Calculated properties

At the r2SCAN+rVV10 level, Ag_4 on unpassivated Ge(100) p(2×2) (buckled-dimer reconstruction) (lowest form found, unreacted with the surface) (remark: this method missed its lab check; may include a change of the surface itself) shows an energy gain per atom on clustering of isolated adatoms (positive if clustering is favorable) of 0.38 eV.

According to r2SCAN+rVV10, one N2 molecule in amorphous SiO2 structure of typical density obtained via bond-switching moves (at one cell's bottleneck, in a ring of 10 Si and 10 O atoms, centred 2.62 Å from the nearest atom of the undisturbed glass, closest contact N to O 2.61 Å) (remark: this method missed its lab check on average over such films; the glass is a bond-switching model) has a permeation barrier (highest point on the lowest-barrier path through the glass, relative to the free gas) of 0.25 eV, an energy barrier for diffusion along the easiest path through the glass (highest point minus lowest-energy site) of 0.55 eV and a zero-point energy correction to the permeation barrier of 0.04 eV.

At the PBE0-D3(BJ)/SMD//B3LYP-D4 level, the aqueous cleavage of the Si-Si bond of SiH(SiH3)F-SiH3 (a cluster model of silicon) by water (3 further explicit waters, in pure water, an alternative to the lowest path found, associative path) (remark: this method missed its lab check) shows a Δ‡G at 25 °C (greatest increase from the reactants or any preceding local minimum) of 95.2 kJ mol⁻¹.

According to r2SCAN+rVV10, the reaction Al-O + H2O → Al-OH + H-O of one molecule with one Al-O bond in Al2SiO5 (amorphous) (at one 1.87 Å bond picked as typical, with the attacked Al bonded to 5 O, and the leaving O to 4 Al at angles of 84°, 123° and 138° to the bond) (remark: not checked against measurements; a learned potential made the glass; other bonds change too; the search is unsure in glasses with a metal) has a pre-reaction complex (PRC) formation energy from the free gas molecule and the empty glass host of -0.51 eV.

According to HSE, H_i in low-density a-InGaZnO4 (ρ = 5.53 g/cm³) (mean over sites, Fermi level at the conduction band minimum, against ½H2) (remark: a learned potential made the glass; not checked against measurements; some of its traps are shallow in r2SCAN, and may ionise in a larger cell) has an E^f (q = -1) of 0.32 eV.

At the r2SCAN+rVV10 level, w-AlN:Lu with Lu at 16.7% of cation sites ((0001) film at +2% biaxial strain, one quasi-random Al40Lu8N48 cell) shows a calculated density of 4.745 g/cm^3, an effective frequency of polar phonons polarised perpendicular to c of 597 cm^-1 and an ω_eff,∥ of the polar phonons (∥ c) of 513 cm^-1.

At the rev-vdW-DF2 level, CH3CHC(ads) → CH2CHC(ads) + H(ads) on NiSi(111) with mixed Ni/Si termination (remark: this method missed its lab check) shows a forward activation barrier from the adsorbed reactant of 1.23 eV.

At the r2SCAN+rVV10//rev-vdW-DF2 level, the dissociation step *CNCO → *CN + *CO on the (0001) facet of Co (remark: the same calculation in rev-vdW-DF2 missed its lab check) shows a forward activation barrier from the adsorbed reactant of 0.12 eV.

According to rev-vdW-DF2, CH3I adsorbed on Ni-terminated δ-Ni2Si(100) (axes b < a < c) (remark: this method missed its lab check on binding energies) has a harmonic Gibbs free energy of adsorption at 10 Pa and 200 °C of 0.01 eV, a harmonic Gibbs free energy of adsorption at 10 Pa and 300 °C of 0.24 eV and a harmonic Gibbs free energy of adsorption at 10 Pa and 400 °C of 0.47 eV.

At the r²SCAN level, the F_i–F_i center in 4H-SiC (4H polytype, charge 0, C1 symmetry, atom: the defect's F nearest to C, with 1 C and 1 Si as neighbours) shows a valence angle ∠(C–F–Si) of 134 °.

At the r2SCAN+rVV10 level, the etch step (*Ge)2(*GeF)SiF → the surface without it + SiF2(g) (SiF2 leaving, with its neighbour's F; Ge in place of three of the site's Si neighbours) on Si(100)-(2×1):F with one F on each dimer atom (1.18 nm² cell) (remark: for the first to leave a perfect terrace) shows a ΔZPE for the step to the separated products of -0.11 eV.

According to transition-state theory on rev-vdW-DF2//r2SCAN+rVV10, MoCl5 adsorbed on a full inhibitor layer of acetone (bound by acetone → C3H5O* + ½ H2; 4.6 per nm²) on bare Mo(110) (1.54 nm² cell, gas at 10 Pa) (remark: not checked against measurements; each molecule is taken to wait as the bound ion; the adsorbed precursor is ionized, so this holds only at about one per cell; with estimated vibrations) has a log10 θ_mol,eq (fractional, non-reactive) at 400 °C of -3.0.

At the DD-PBE0 on HSE06 geometries level, interstitial O in monoclinic ZrO2 [P21/c] (charge +1, spin 1/2, about C1 symmetry, nucleus: Zr with 8 O at 2.10 to 2.30 Å, 2.19 Å from the atom with the most spin) (remark: this charge is never the stable one; the sign means little, as η is near 1) shows a ⁹¹Zr quadrupole coupling constant CQ of 33.2 MHz.

At the ωB97M-V with measured sublimation enthalpies level, the reaction RhCp(CO)2(g) + 5 HCOOH(g) → Rh(s) + 12 CO(g) + 15/2 H2(g) (remark: this method missed its lab check) shows a change in enthalpy on reaction, ΔH, at 298 K of 7.54 eV.

At the DD-r2SCAN level, Mn_Mg in rock-salt MgO (in its lowest form at each charge) (remark: the supercell may bias an open shell's anisotropy; not checked against measurements) shows a triply degenerate eigenvalue of the elastic dipole tensor (q = +2, EF = Ev, > 0 for dilatation of the crystal) of 0.2 eV.

At the HSE level, molecular O2 trapped interstitially in an amorphous In/Ga/Zn oxide, In:Ga:Zn = 3:1:1 (at a site beside a void where it rests at charge 0 as a triplet O2 molecule, with O bonded to no metal, and O bonded to no metal) (remark: a learned potential made the glass; not checked against measurements, and a related check on crystals missed; one site in one model) shows an effective electron–electron correlation energy U of 0.56 eV.

At the DD-PBE0 level, H interstitial in amorphous In-Ga-Zn-O (In:Ga:Zn = 3:1:2) (mean over sites) (remark: a learned potential made the glass; not checked against measurements; only 8 of 28 sites gave a value; in r2SCAN it would probably ionise first at some sites; a larger cell would probably lower r2SCAN's barrier at most sites) shows an easiest single-hop barrier for conversion of metal-bound hydrogen to hydroxyl, charge state -1 of 1.30 eV.

According to transition-state theory on r2SCAN+rVV10, a single W adatom on Ru(0001) under 3% of biaxial tension (remark: not checked against measurements) has a per-path rate constant for hopping in the lowest-barrier direction at 25 °C of 160 s⁻¹, a per-path rate constant for hopping in the lowest-barrier direction at 100 °C of 18000 s⁻¹, a per-path rate constant for hopping in the lowest-barrier direction at 250 °C of 3.8e+06 s⁻¹ and a per-path rate constant for hopping in the lowest-barrier direction at 400 °C of 7.3e+07 s⁻¹.

At the ωB97M-V//ωB97X-D3(BJ) level, the gas-phase dissociation AlCl2(OMe)⁻ → AlCl(OMe)⁻ + Cl (remark: not checked against measurements) shows an energy of dissociation at 0 K of 3.85 eV.

At the harmonic transition-state theory on optB88-vdW//rev-vdW-DF2 level, Al(CH3)I2* → Al(CH3)I* + I* on the Al-terminated θ-CuAl2(001) surface (remark: the same calculation in rev-vdW-DF2 missed its lab check on barriers) shows a base-10 logarithm of the forward reaction rate constant in s⁻¹ at 200 °C of 10.5, a base-10 logarithm of the forward reaction rate constant in s⁻¹ at 300 °C of 10.9, a base-10 logarithm of the forward reaction rate constant in s⁻¹ at 400 °C of 11.2, a log10 of the site-normalized backward rate constant in s⁻¹ at unit coverages, 300 °C of 11.3 and a log10 of the probability of reaction per surface impingement from the gas at 300 °C of 0.0.

According to ωB97X-D3(BJ), gaseous NI⁺ (doublet, cation of: nitrogen monoiodide) has a d(N–I) of 1.848 Å.

At the r2SCAN+rVV10 level, PbTiO3 perovskite ((001) film at +1% biaxial strain, space group Amm2, pseudocubic axes a ≤ b) (remark: not checked against measurements; the cell is polar, so this may be a frozen ferroelectric's response) shows a point-charge polarization with formal ionic charges of 49.4 μC/cm².

At the LAK on r2SCAN geometries level, an O atom (bonded to 3 In and 1 Zn; 3.70 Å from the defect) at interstitial H (charge -1; as H on metal; nearest metals In at 2.0 Å, In at 2.0 Å, Zn at 2.4 Å, Zn at 2.8 Å and In at 3.6 Å) in amorphous mixed oxide of indium, gallium and zinc in the atomic proportions 5:1:3 (remark: such values missed their lab check; a learned potential made the glass; usually not the lowest form at this charge; the sign means little, as η is near 1) shows a NQCC C_Q for ¹⁷O of -2.09 MHz.

At the r2SCAN+rVV10 level, atomic O adsorbed on chlorinated rutile TiO2(110), with 2.6 terminal Cl and 2.6 bridging Cl per nm² (coverage 0.87 per nm²) (remark: a bond of the surface opens) shows a sum of the net atomic Bader charges over the adsorbate of -1.02 e, a change in vacuum level on adsorption of -0.42 eV and a modulus of the adsorbate's Hirshfeld-projected spin magnetic moment of 0.00 μB.

According to RPBE-D3//r2SCAN+rVV10, SiH2Cl2 adsorbed on fluorinated α-Al2O3(0001), with 15.3 bridging F per nm² (coverage 0.73 per nm², intact) (remark: not checked against measurements) has an Ead (negative values indicate attraction to the surface) of -0.28 eV.

According to r²SCAN, GaN (P63mc) with Mg on 6.25% of the Ga sites (2.7×10²¹ cm⁻³) (periodic array of neutral dopants, at the undoped r2SCAN lattice, no spin-orbit coupling) (remark: not checked against measurements) has a hole–dopant scattering potential (rms matrix element × cell volume) for states 0.61 Å⁻¹ apart and 0.17 eV from the band edge of 19 eV Å³.

According to harmonic transition-state theory on RPBE//rev-vdW-DF2, CH3CH2CHC(a) → CH3CHCHC(a) + H(a) on the Ni(111) facet has a base-10 logarithm of the forward reaction rate constant in s⁻¹ at 200 °C of 3.2, a base-10 logarithm of the forward reaction rate constant in s⁻¹ at 300 °C of 4.9, a base-10 logarithm of the forward reaction rate constant in s⁻¹ at 400 °C of 6.1 and a log10 of the site-normalized backward rate constant in s⁻¹ at unit coverages, 300 °C of 7.5.

According to ωB97M-V/C-PCM//B3LYP-D4, the aqueous cleavage of the Zn-O bond of Zn(OH)(H2O)2-OZn(OH)(H2O)2 (a cluster model of an oxide of In, Ga, Zn or Sn, such as IGZO or ITO) by water (3 further explicit waters, in pure water, hydrolysis) (remark: this method missed its lab check; includes the metal's uptake of water; the metal may hold too few waters; forms with a further bridge, which can be much lower, were left out) has a Gibbs free energy of the reactant complex relative to the separated reactants at 25 °C of -16.9 kJ mol⁻¹, a relative Gibbs free energy of the Zn–O cleavage TS at 25 °C (separated reactants = 0) of 18.3 kJ mol⁻¹ and a product-complex free energy at 25 °C, referenced to the free reactants of 0.2 kJ mol⁻¹.

At the r2SCAN with HSE06 band edges level, O_S in cubic CdS [F-43m] (with the pure elements as reservoirs) (remark: not checked against measurements) shows a midgap formation energy of -0.31 eV and a thermodynamically stable charge state at EF = E_VBM + Eg/2 of 0.00 e.

At the PBEsol on r2SCAN+rVV10 geometries level, an isolated slab with 2 metal-atom layers built from bulk P42/nmc HfO2 in the (110) orientation (indexed on a 3.6 × 3.6 × 5.2 Å cell, bare, held to its symmetry) (remark: not checked against measurements; keeps its phase only while its symmetry is held) shows a surface energy σ (mean of both faces) of 2.77 J/m^2, a relative energy ΔE referenced to monoclinic P21/c bulk of 2378.4 meV per cation and an absolute vacuum-level difference between the two surfaces of 0.00 eV.

According to optB88-vdW//rev-vdW-DF2, the reaction RuF5* + SiCl3* → RuF4* + SiCl3F* on Ru/Si-terminated CsCl-type RuSi(110) (remark: the same calculation in rev-vdW-DF2 missed its lab check; only an estimate, as no saddle converged; further bonds break past the saddle) has an energy barrier measured from the isolated adsorbed reactants of 1.36 eV.

According to B3LYP-D4/C-PCM, the aqueous Ge(SiH3)F2-SiH3 + F⁻ reaction (Ge–Si cleavage, SiGe cluster model) (3 further explicit waters, etchant at 1 mol/L, associative path) (remark: this method missed its lab check; B3LYP-D4 and ωB97M-V disagree, so the saddle may be misplaced; ωB97M-V's barriers for Ge and SiGe are far above those from measured etch rates) has a G(top) − G(bottom) at 25 °C for the two points that set the ωB97M-V barrier of 164.1 kJ mol⁻¹.